Simulation summary

Task: estimate the PBEsol on HSE06 geometries result for Au on the Ga site in GaAs (charge +1, spin 3/2, about C3v symmetry, nucleus: Ga with 4 As at 2.45 to 2.47 Å, 4.04 Å from the atom with the most spin, mean of 3 alike) (remark: the ground state is unsure; not a gapped ground state in this method; the isotropic part lacks core polarization).
Answer: isotropic hf interaction constant a of ⁶⁹Ga -1.04 MHz and Ga-69 dipolar hyperfine constant A_dip (A∥ = A_iso + 2A_dip) 1.64 MHz

Q: What does r2SCAN give for a V_As–2F complex near the Al2O3/As-terminated GaAs(001) interface (0.7 Å inside the GaAs from interface 1, where its top As-terminated (001) surface meets Al2O3) (remark: one site in one model; one charge is only metastable; includes a wider rearrangement of the stack; the defect moves or rebonds away from this site; the same calculation in HSE06 missed its lab check)?
A: The energy of the +1/0 transition level relative to the valence-band edge of GaAs is 0.89 eV.

Q: What does r2SCAN give for interstitially incorporated O close to where an amorphous Al2O3 film meets bixbyite-phase In2O3(001) (2.7 Å into the amorphous Al2O3 from interface 2, bonded to 1 Al + 1 In + 1 O at charge +2, bonded to 3 Al at charge -2, Fermi level at the VBM of bixbyite In2O3, against O2 molecules) (remark: one site in one model; its depth differs with its charge; not checked against measurements)?
A: The E_form(q = +1) is 0.27 eV.

Task: estimate the r2SCAN result for a Ga atom (bonded to 5 O; to 4 O without the defect; 3.69 Å from the defect) at interstitial H (charge -1; as a hydroxyl; nearest metals Zn at 2.3 Å, In at 2.5 Å, Zn at 2.6 Å, In at 2.8 Å and In at 2.8 Å) in non-crystalline In–Ga–Zn oxide with [In]:[Ga]:[Zn] = 2:1:3 (remark: not checked against measurements; a learned potential made the glass; it may ionize in a larger cell; metals trap two of the electrons, and in HSE06 such forms are almost never as stable as charge +1; without the cell's charged background, about 0.2 eV higher per unit of positive charge; with the core hole its sign may differ).
Answer: initial-state ΔBE(Ga 1s) vs. the Ga mean in the defect-free film 0.11 eV and Ga 1s binding energy shift in the initial-state approximation, relative to the same atom without the defect 0.07 eV

Task: estimate the HSE06 on r2SCAN geometries result for a Ga atom (neighbours O at 1.90, 1.92, 1.97 and 2.07 Å; nearest metal In at 3.11 Å; 1.79 Å from the defect) with the most spin in its sphere at an O vacancy (charge +1; the missing O was bonded to 3 Ga; nearest metals Ga at 1.8 Å, Ga at 2.1 Å, Ga at 3.0 Å, Zn at 3.1 Å and Ga at 3.5 Å) in non-crystalline In–Ga–Zn oxide with [In]:[Ga]:[Zn] = 1:4:1 (remark: not checked against measurements; a learned potential made the glass; this method's Ga and In couplings were 30 to 70% too small in two measured radicals; the isotropic part lacks core polarization; this form is never the stable one in HSE06).
Answer: isotropic hyperfine parameter for ⁶⁹Ga 2544 MHz, ⁶⁹Ga hyperfine tensor principal component with the smallest absolute value 2476 MHz, intermediate-magnitude ⁶⁹Ga A-tensor principal component 2477 MHz and largest-magnitude principal value of the ⁶⁹Ga hyperfine tensor 2679 MHz

Q: What does r2SCAN ΔSCF on r2SCAN+rVV10 geometries give for an O atom (bonded to S) of intact adsorbed SOCl2 on Ir(111), with a quarter layer of O in fcc hollows (2×2) (coverage 0.98 per nm²) (remark: not checked against measurements; at best metastable, as a reacted form is lower)?
A: The O 1s BE shift (after adding the work function of the surface without adsorbates, reference: O attached to S in SOCl2 vapor) is -2.65 eV, the O 1s BE shift, initial-state part (adsorbate-free surface WF added, reference: O bonded to S in gas-phase SOCl2) is -0.02 eV and the electronic relaxation part of the work-function-corrected oxygen 1s XPS shift vs. O attached to S in SOCl2 vapour (Φ of the adsorbate-free surface added) is -2.63 eV.

Q: What does PBEsol on r2SCAN+rVV10 geometries give for (Zn + Ta)-doped rutile TiO2 (16-f.u. cell, Ti sites substituted with 1 Zn and 2 Ta) (energetically most favorable arrangement found, stress-free monoclinic cell (Cm), referred to ideal rutile axes with a ≤ b) (remark: this method missed its lab check; the rutile cell can't hold a distortion that may lower it)?
A: The optical dielectric constant along the a axis is 6.92, the ion-clamped dielectric constant along b is 6.92 and the c-axis electronic dielectric constant is 8.10.

Task: estimate the HSE06 result for Mg on the B site adjacent to Si on the B site in h-BN (P6_3/mmc) (at the measured lattice, charge +1, spin 1/2, about C1 symmetry, nucleus: B with 3 N at 1.44 to 1.45 Å, 1.44 Å from the atom with the most spin).
Answer: ¹¹B nuclear quadrupole coupling eQV_zz/h 3.65 MHz, EFG asymmetry parameter η 0.26, Voronoi spin population of the atom 0.006 electrons, local s-channel spin population (PAW-sphere projection) -0.003 electrons and p-orbital spin population in the atom's PAW sphere -0.003 electrons